With HSE06, we obtain for In on Ge's site next to a vacancy of Ge in diamond-cubic Ge (Fd-3m) (at the measured lattice, charge 0, spin 1/2, about C2h symmetry, nucleus: Ge with 4 Ge at 2.45 to 2.49 Å, 2.49 Å from the atom with the most spin, mean of 2 alike) (remark: probably depends on the cell's size; sensitive to the k-mesh; rough, as it's sensitive to the k-mesh; the isotropic part lacks core polarization) an isotropic ⁷³Ge hyperfine constant of -7.17 MHz and a uniaxial part (A∥ − A_iso)/2 of the Ge-73 hyperfine tensor of -0.33 MHz.
With PBEsol on HSE06 geometries, we obtain for Tc incorporated on the Si sublattice in zinc-blende Si₀.₅Ge₀.₅ (F4̄3m) (an ordered alloy, charge 0, spin 1/2, about D2d symmetry, nucleus: Ge with 4 Si at 2.40 to 2.41 Å, 6.06 Å from the atom with the most spin, mean of 8 alike) (remark: another electronic state than HSE06's; not a gapped ground state in this method; the isotropic part lacks core polarization) an isotropic ⁷³Ge hyperfine constant of 0.06 MHz and a uniaxial part (A∥ − A_iso)/2 of the Ge-73 hyperfine tensor of 0.09 MHz.
Calculations on Al on Ge's site next to Si on Ge's site in rutile GeO2 (P42/mnm) (charge 0, spin 1/2, about Cs symmetry, nucleus: Ge with 6 O at 1.83 to 2.02 Å, 2.02 Å from the atom with the most spin) with DD-PBE0 on HSE06 geometries (remark: the isotropic part lacks core polarization) yield an isotropic ⁷³Ge hyperfine constant of 5.89 MHz and a uniaxial part (A∥ − A_iso)/2 of the Ge-73 hyperfine tensor of 0.27 MHz.